Computed values

Within DFT (r2SCAN), Ir₂VNb (P4/mmm) is found to have a ρλ figure of merit along the worst transport axis of 24.9 ×10⁻¹⁶ Ω m². RuY₂Si₂ (P4/mbm) was studied in DFT (r2SCAN), where its ρλ figure of merit along the worst transport axis equals 30.1 ×10⁻¹⁶ Ω m². Within DFT (r2SCAN), Cu₃PtHf₂ (P4mm) is found to have a ρλ figure of merit along the worst transport axis of 65.0 ×10⁻¹⁶ Ω m² and a transport spin polarisation of -20 %. AuPt₂Ba (R3̄m) was studied in DFT (r2SCAN), where its ρλ figure of merit along the worst transport axis equals 82.5 ×10⁻¹⁶ Ω m². Within DFT (r2SCAN), Zn₂Cu₂La₃Si₄ (Immm) is found to have a ρλ figure of merit along the worst transport axis of 43.1 ×10⁻¹⁶ Ω m². NbMoCo (Fddd) was studied in DFT (r2SCAN), where its ρλ figure of merit along the worst transport axis equals 20.8 ×10⁻¹⁶ Ω m². Within DFT (r2SCAN), Pd₂Eu₅ (C2/c) is found to have a ρλ figure of merit along the worst transport axis of 51.4 ×10⁻¹⁶ Ω m² and a transport spin polarisation of -29 %. Rh₃LuB₂ (P6/mmm) was studied in DFT (r2SCAN), where its ρλ figure of merit along the worst transport axis equals 30.6 ×10⁻¹⁶ Ω m². Within DFT (r2SCAN), AlYbB₄ (Cmmm) is found to have a ρλ figure of merit along the worst transport axis of 35.3 ×10⁻¹⁶ Ω m². Pt₅Rh (P4/mmm) was studied in DFT (r2SCAN), where its ρλ figure of merit along the worst transport axis equals 8.01 ×10⁻¹⁶ Ω m². Within DFT (r2SCAN), AlCuZr (P6̄2m) is found to have a ρλ figure of merit along the worst transport axis of 37.5 ×10⁻¹⁶ Ω m². SnAg₃Ca₂ (Fmmm) was studied in DFT (r2SCAN), where its ρλ figure of merit along the worst transport axis equals 30.6 ×10⁻¹⁶ Ω m². TaNb2C2 (R-3m) was studied in DFT (r2SCAN), where its ρλ figure of merit along the worst transport axis equals 15.4 ×10⁻¹⁶ Ω m². Within DFT (r2SCAN), Zn₃PtSc₆ (P2₁/m) is found to have a ρλ figure of merit along the worst transport axis of 47.3 ×10⁻¹⁶ Ω m² and a transport spin polarisation of -17 %. Within DFT (r2SCAN), Y3Co7Si2 (R-3m) is found to have a ρλ figure of merit along the worst transport axis of 31.7 ×10⁻¹⁶ Ω m². Within DFT (r2SCAN), In₃ZnNi₁₂ (P4/mmm) is found to have a ρλ figure of merit along the worst transport axis of 16.5 ×10⁻¹⁶ Ω m² and a transport spin polarisation of 24 %.